First-principles data

At the DFT (r2SCAN) level, cleavage through a sheet of interstitial B in the (10-10) plane of TaN (space group P-6m2) (WC-type structure, 2.95 B per nm² or 1 per 4 primitive cells of the plane, neutral cell, cut between atomic planes 1.70 Å apart, with N outermost on one side and Ta on the other) (remark: not checked against measurements; r2SCAN probably overstates the clean faces' magnetism) shows a rigid ΔW_sep per B atom (doped minus pure crystal) of -2.26 eV, a theoretical cohesive strength for rigid-block separation of 59.1 GPa and a relative shift of the maximum traction from the pure-crystal value of -6.1 %.